| compound | space group | case | functional | remark | result |
|---|---|---|---|---|---|
| o-Hf0.5Zr0.5O2(100) on a-SiO2 | - | Zr atom (bonded to 6 O at 2.02 to 2.33 Å; 2.3 Å from the defect's centre; 1.5 Å into the orthorhombic Hf0.5Zr0.5O2 from the interface) at an O vacancy (charge 0; 0.4 Å into the orthorhombic Hf0.5Zr0.5O2 from the interface) in a stack | PBEsol ΔSCF on HSE06 geometries | atoms' shifts narrowly missed their lab check; one small model of the interface; the alloy is an ordered stand-in | Zr 3d chemical shift relative to the same atom in the absence of the defect -0.18 eV; initial-state term of ΔE_B(Zr 3d) relative to the same atom in the defect-free model 0.03 eV; Zr 3d chemical shift due to final-state effects, relative to the same atom in the defect-free system -0.21 eV |
| amorphous ZrO2 on amorphous Al2O3 | - | Zr atom (bonded to 4 O at 1.94 to 2.01 Å; 2.4 Å from the defect's centre; 1.1 Å into the amorphous ZrO2 from the interface) at an O vacancy (charge +2; 1.1 Å into the amorphous Al2O3 from the interface) in a stack | r2SCAN ΔSCF on HSE06 geometries | atoms' shifts narrowly missed their lab check; one small model of the interface | ΔE_B(Zr 3d) referenced to the average line position inside the a-ZrO2 layer without the defect 0.46 eV |
| hafnium zirconate (HfZrO4) | #7 | Ta–H defect pair (Ta_Hf–H_i), polar orthorhombic phase, Hf and Zr in alternate (001) planes, charge 0, atom: Zr with 7 O at 2.05 to 2.36 Å and 1 H at 2.15 Å, 2.2 Å from the defect | r2SCAN ΔSCF | such values missed their lab check, which had only other elements | change in zirconium 3d binding energy from its perfect-crystal value 0.01 eV; initial-state Zr 3d binding-energy shift with respect to the pristine crystal 0.17 eV; ΔE_B(Zr 3d) due to final-state effects (vs. the pristine host) -0.16 eV |
| monoclinic zirconium oxide | #14 | Cl–Y defect pair (ClO–YZr), charge 0, on the O site with 3 Zr at 2.05 to 2.16 Å, atom: Zr with 6 O at 2.05 to 2.28 Å and 1 Cl at 2.44 Å, 2.4 Å from the defect | r2SCAN ΔSCF | such values missed their lab check, which had only other elements | change in zirconium 3d binding energy from its perfect-crystal value 0.03 eV; initial-state Zr 3d binding-energy shift with respect to the pristine crystal 0.09 eV; ΔE_B(Zr 3d) due to final-state effects (vs. the pristine host) -0.06 eV |
| ZrSiO4 | I41/amd | N on O's site next to P on Si's site, charge -2, atom: Zr with 7 O at 2.05 to 2.44 Å and 1 N at 2.16 Å, 2.2 Å from the defect | HSE06 ΔSCF on r2SCAN geometries | such values missed their lab check, which had only other elements | change in zirconium 3d binding energy from its perfect-crystal value -1.52 eV |
| m-hafnium dioxide | - | Y–Zr defect pair (YHf–ZrHf), charge -1, atom: Zr with 7 O at 1.99 to 2.27 Å, part of the defect | r2SCAN ΔSCF | such values missed their lab check, which had only other elements | Zr 3d core-level shift with respect to Zr_Hf in the 0 charge state -0.31 eV; initial-state Zr 3d binding-energy shift with respect to the Zr_Hf defect with charge 0 -0.33 eV; final-state relaxation contribution to the Zr 3d BE shift (reference: Zr on the Hf sublattice at charge 0) 0.02 eV |
| orthorhombic Hf0.5Zr0.5O2 between W(001) electrodes with 6.0 more O per nm² | - | Zr atom (bonded to 6 O at 2.03 to 2.24 Å; 3.5 Å from the defect's centre; 3.2 Å into the orthorhombic Hf0.5Zr0.5O2 from the electrode's outer plane that the polarization points towards) at N on O's site (in the electrode's outer plane that the polarization points towards) in a stack | r2SCAN ΔSCF | atoms' shifts narrowly missed their lab check; one small model of the interface; the stack has a lower, rebuilt form; includes a wider rearrangement of the stack; atoms move off their sites; without the defect, a final state screened by an electron from the metal, up to 1 eV under the poorly screened one; a final state screened by an electron from the metal, up to 1 eV under the poorly screened one | Zr 3d chemical shift relative to the same atom in the absence of the defect 0.04 eV |